Calculated properties

- surface step CoCl2* + H* → CoCl* + HCl* on the Co/Si-terminated CoSi(100) surface at a preadsorbed H coverage of 15.4 nm⁻², surface cell area 1.17 nm²: RPBE//rev-vdW-DF2 (remark: this method puts whole depositions too far uphill; the program warned about an electronic state) ΔE_rxn (species adsorbed separately) 0.11 eV
- reaction AlH(CH3)2* → AlH(CH3)* + CH3* on Al-terminated RuAl(100) precovered with 2.5 Me-amd per nm², 1.61 nm² cell, Me-amd: N,N'-dimethylacetamidinate: RPBE//rev-vdW-DF2 (remark: this method puts whole depositions too far uphill) ΔE_rxn (species adsorbed separately) 0.07 eV
- reaction cyclo[CH(SiH3)CHCHCHCH]* → cyclo[CH(SiH2)CHCHCHCH]* + H* on Si-terminated ZrSi2(021) (axes c < a < b): r2SCAN+rVV10//rev-vdW-DF2 (remark: not checked against measurements) ΔE_rxn (species adsorbed separately) -0.87 eV
- reaction RhCp(CO)2* + O* → Rh(CO)2* + cyclo[CH(O)CHCHCHCH]* on Rh(211): r2SCAN+rVV10//rev-vdW-DF2 (remark: this method puts whole depositions too far uphill; a bond is so stretched that an adsorbate may be little more than its pieces; the slab's lower magnetic state isn't used) ΔE_rxn (species adsorbed separately) 0.74 eV
- a-SiO2 with 4.1 OH/nm², etch step (*O)3Si(OH) + HF(g) + NH3(g) → (*O)2SiF(OH) + *OH + NH3(g) (HF breaking the Si-O back bond, with NH3 as the proton's relay), initial first coordination shell of one Si: four O neighbors at 1.59, 1.61, 1.64, 1.65 Å, in-plane cell area 1.45 nm²: ωB97M-V//r2SCAN+rVV10 with a CCSD(T) cluster correction (remark: not checked against measurements; one patch of a glass that a learned potential made; one site of one small amorphous model; the surface is metastable, as it has a lower form) overall reaction energy, separated reactants to separated products -1.28 eV, ΔE from separated reactants to adsorbed products, prior to desorption -2.08 eV, desorption energy (E_des) of the gas-phase product 0.80 eV
- reaction Ta(NH2)(Cp)* + H* → Ta(NH2)* + CpH* on N-terminated ε-TaN(10-11): rev-vdW-DF2 (remark: this method puts whole depositions too far uphill) ΔE_rxn (species adsorbed separately) 1.35 eV
- reaction Mo(C6H6)2* + O* → Mo(cyclo[CCHCHCHCHCH])(C6H6)* + OH* on Mo(321): RPBE//rev-vdW-DF2 (remark: this method puts whole depositions too far uphill; an adsorbate's ring lies on the surface, and has nearly left its metal) ΔE_rxn (species adsorbed separately) -0.08 eV
- reaction Ni(iPr-amd)* → Ni(CH3CH(CH2)NC(CH3)NCH(CH3)CH3)* + H* on Ni/Si-terminated NiSi(010) (axes b < a < c), iPr-amd: N,N'-diisopropylacetamidinate: r2SCAN+rVV10//rev-vdW-DF2 (remark: this method puts whole depositions too far uphill) ΔE_rxn (species adsorbed separately) -0.81 eV
- Si(111) with one Cl on each top Si atom, etch step (*Si)2SiCl2 + Cl(g) → (*Si)SiCl3 + *Si• (Cl• breaking the Si-Si back bond; once the site has reacted with 1 Cl2), 1.15 nm² surface cell: RPBE//r2SCAN+rVV10 (remark: not checked against measurements; an adsorbed atom starts beneath the surface; includes the strain of a crowded layer; its electronic state is in doubt; other bonds change too; without the halogen atom's spin-orbit coupling) reaction energy referenced to the separated reactants -2.24 eV
- the reaction SiHCl3* → SiHCl2* + Cl* on Ni-terminated δ-Ni2Si(100) (axes b < a < c) precovered with 2.9 PF3 per nm², 1.05 nm² cell: r2SCAN+rVV10//rev-vdW-DF2 (remark: not checked against measurements; the layer rearranges into a higher form than its reference, and a lower one may exist; an adsorbed state may be short-lived; it may split as it lands) ΔE_rxn (species adsorbed separately) -0.79 eV
- reaction Al(CH3CH(CH2)CH3)Cl2* → Al(CH3CH(CH2)CH3)Cl* + Cl* on Al/Cu-terminated η2-CuAl(001) (axes b < c < a): r2SCAN+rVV10//rev-vdW-DF2 (remark: this method puts whole depositions too far uphill) ΔE_rxn (species adsorbed separately) 0.42 eV
- hydroxylated Y2O3 (bixbyite) (111), 3.1 bridging OH/nm^2, reaction OH* + CF3COOH → O2CCF3* + H2O (surface group's replacement), 1.94 nm² surface cell: r2SCAN+rVV10 (remark: not checked against measurements) reaction energy ΔE, separated reactants → separated products -1.27 eV
- Ni2Al3(10-11) surface reaction AlH3(N(CH3)3) → AlH3 + N(CH3)3 (Al termination, all species adsorbed): rev-vdW-DF2 (remark: this method puts whole depositions too far uphill) ΔE_rxn (species adsorbed separately) 0.00 eV
- amorphous Y2Si2O7 network, reaction Y-O + NH3 → Y-NH2 + H-O of one molecule with one Y-O bond, at a representative 2.3 Å Y–O bond, with the attacked Y coordinated by 7 O, and the leaving O by 1 Si and 3 Y at 98°, 105° and 129° to that bond: rev-vdW-DF2 on r2SCAN+rVV10 geometries (remark: the same calculation in r2SCAN+rVV10 missed its lab check on reaction energies; a learned potential made the glass; other bonds change too; the search is unsure in glasses with a metal; the attacked bond doesn't fully break) reaction energy ΔE referenced to the isolated molecule and the bare glass, negative if favorable 1.98 eV
- bare bixbyite In2O3(111), etch step *OH + *OH → *O + H2O(g) (H2O forming from OH and a neighbouring OH; once the site has reacted with 2 HF), 1.78 nm² cell: RPBE//r2SCAN+rVV10 (remark: not checked against measurements; the initial surface may have a lower form) ΔE_rxn (to separated products) 1.99 eV
- the reaction Ti(N(CH3)2)2(Cp)* → Ti(N(CH3)2)2* + (Cp)* on Si/Ti-terminated C54-TiSi2(131) (axes a < b < c): optB88-vdW//rev-vdW-DF2 (remark: this method puts whole depositions too far uphill) ΔE_rxn (species adsorbed separately) -0.68 eV
- β-Si3N4(0001) with surface group densities of 6.0 nm⁻² for NH2 and 6.0 nm⁻² for NH, etch step (*N)2(*NH)Si(OH) + HCl(g) → (*N)2(*NH)SiCl + H2O(g) (HCl replacing OH), 1.50 nm² surface cell: r2SCAN+rVV10 (remark: not checked against measurements) overall reaction energy (isolated reactants to isolated products) 0.31 eV, reaction energy before product desorption (relative to isolated reactants) -0.19 eV, desorption energy of the gas-phase product 0.49 eV
- bare AlN(10-10), etch step *AlCl + Cl2(g) → *AlCl-Cl + Cl (on 1 Al), where Cl is shared with Al (Cl2 splitting its Cl-Cl bond; once the site has reacted with 1 Cl2), 0.93 nm² cell: HSE06-D3(BJ)//r2SCAN+rVV10 (remark: not checked against measurements; its electronic state is in doubt; the product is barely a minimum) ΔE_rxn from isolated reactants to product -2.92 eV
- Si22C22O33H66 model of organosilicate glass (SiCOH) with a methyl-to-silicon ratio of 1, reaction Si-CH3 + HBr → Si-Br + CH4 of one molecule with one Si-CH3 bond, one site picked for a low-lying TS, d(Si–C) = 1.84 Å, attacked Si bound to 3 O + 1 C, leaving C to 3 H + 1 Si, ∠Si–C–X = 111°, 111°, 112°: r2SCAN+rVV10 (remark: this method missed its lab check on reaction energies; the glass is a bond-switching model) reaction energy E_rxn (w.r.t. the isolated molecule and bare glass, by-product outgassed, negative if downhill) -0.98 eV
- the reaction HF* → F* + H* on Al/Cu-terminated θ-CuAl2(101): RPBE//rev-vdW-DF2 (remark: not checked against measurements) ΔE_rxn (species adsorbed separately) -1.45 eV
- H loss from cyclo[CH(SiH)CHCHCHCH]* to the surface, giving cyclo[CH(Si)CHCHCHCH]* + H*, on Si/Ti-terminated Ti5Si3(0001): r2SCAN+rVV10//rev-vdW-DF2 (remark: not checked against measurements; run without spin, with rev-vdW-DF2's change with spin added; the program warned about an electronic state) ΔE_rxn (species adsorbed separately) -0.89 eV
- hydroxylated α-Al2O3(0001) with 5.1 μ1-OH and 5.1 μ-OH per nm², etch step *Al + *OH + HCl(g) → *Al-Cl + H2O(g) (HCl turning OH into H2O), 1.37 nm² surface cell: HSE06-D3(BJ)//r2SCAN+rVV10 (remark: not checked against measurements) overall reaction energy (isolated reactants to isolated products) -0.42 eV, reaction energy before product desorption (relative to isolated reactants) -1.16 eV, desorption energy of the gas-phase product 0.73 eV
- reaction HfCp2* + H* → Hf(Cp)* + CpH* on Hf/N-terminated HfN(100): rev-vdW-DF2 (remark: this method puts whole depositions too far uphill) ΔE_rxn (species adsorbed separately) 0.89 eV
- reaction SiH2I2* → SiHI2* + H* on Si-terminated PtSi(011) (axes b < a < c) precovered with 3.8 CH3 per nm², surface cell area 1.58 nm²: RPBE//rev-vdW-DF2 (remark: not checked against measurements) ΔE_rxn (species adsorbed separately) -1.32 eV
- otherwise H-terminated Ge(001)-(2×1), reaction I* + H* → HI(g) (recombinative desorption) at neighbouring atoms of two dimers in one row (Ge-I and Ge-H), 2.56 nm² surface cell: rev-vdW-DF2//r2SCAN+rVV10 (remark: not checked against measurements) ΔE_rxn (separated products) 2.22 eV
- a-Si:H supercell of composition H12Si108 (hydrogen atomic fraction 10%), reaction Si-Si + CH3OH → Si-OCH3 + H-Si of one molecule with one Si-Si bond, one bond picked for low ETS, r = 2.47 Å, attacked Si coordination: 4 Si, leaving Si coordination: 4 Si at 102°/104°/135° to the bond: rev-vdW-DF2 on r2SCAN+rVV10 geometries (remark: the same calculation in r2SCAN+rVV10 missed its lab check on reaction energies; a learned potential made the glass; some cells of the glass have a lower form) reaction energy ΔE referenced to the isolated molecule and the bare glass, negative if favorable -0.12 eV
- five-coordinate site of α-AlF3(01-12), ligand transfer F* + NbCl5 → Cl* + NbFCl4, which hands Cl to a top Al atom (originally bonded to 5 F), 1.92 nm² surface cell: RPBE//r2SCAN+rVV10 (remark: not checked against measurements; the ligand ends on another atom) reaction energy from the most strongly bound state found to the separated products 0.57 eV
- elementary step HCOOH* ⟶ COOH* + H* on a Ru(10-15) surface precovered with 2,4-dimethylpentadienyl (C7H11) at 1.2 nm⁻², 1.69 nm² cell, dmpd: 2,4-dimethylpentadienyl: rev-vdW-DF2 (remark: not checked against measurements) ΔE_rxn (species adsorbed separately) -0.55 eV
- MgF2(110) slab, ligand transfer F* + SiHCl(CH3)2 → Cl* + SiHF(CH3)2, which hands Cl to a top Mg atom (originally bonded to 5 F), 1.58 nm² surface cell: ωB97M-V//r2SCAN+rVV10 (remark: not checked against measurements; the ligand ends on another atom) reaction energy from the most strongly bound state found to the separated products 1.26 eV
- sp²-bonded a-BN, reaction B-N + H2S → B-SH + H-N of one molecule with one B-N bond, for one representative 1.42 Å B–N bond, attacked B coordinated by 3 N, leaving N by 3 B, at 102° and 115° to the breaking bond: rev-vdW-DF2 on r2SCAN+rVV10 geometries (remark: the same calculation in r2SCAN+rVV10 missed its lab check on reaction energies; the glass is a bond-switching model; the attacked bond doesn't fully break) reaction energy ΔE referenced to the isolated molecule and the bare glass, negative if favorable 0.69 eV
- the reaction Zr(MeCp)* → Zr* + (MeCp)* on Al-terminated D023-ZrAl3(110): RPBE//rev-vdW-DF2 (remark: this method puts whole depositions too far uphill) ΔE_rxn (species adsorbed separately) 2.00 eV
- the reaction CHCN* → CH* + CN* on Co/Si-terminated CoSi2(110): optB88-vdW//rev-vdW-DF2 (remark: not checked against measurements) ΔE_rxn (species adsorbed separately) 0.30 eV